{"formula": "oxygen vacancy with 2 adjacent Hf replaced by 2 La near the interface between amorphous HfO2 and amorphous In2O3", "case": "5.4 angstroms inside the HfO2 (amorphous) from interface 1", "xc": "HISS", "remark": "one site in one model; a nearby site is lower; a lower state of another sort isn't counted; a lower structure may be missing; a hybrid's energy for a metal is a doubtful reference; not checked against measurements", "passivation reaction energy (negative if exothermic) exchanging atoms with double hcp La and hcp Hf (Fermi level at mid-gap of amorphous In2O3) [eV]": 2.24}
{"formula": "an O vacancy with 2 La in place of 2 Hf beside it near the interface of amorphous HfO2 on amorphous InGaZnO4", "case": "0.0 Å into the amorphous HfO2 from interface 1", "xc": "HISS", "remark": "one site in one model; includes a wider rearrangement of the stack; a lower structure may be missing; a hybrid's energy for a metal is a doubtful reference; not checked against measurements", "passivation reaction energy (negative if exothermic) exchanging atoms with double hcp La and hcp Hf (Fermi level at mid-gap of amorphous InGaZnO4) [eV]": 4.60}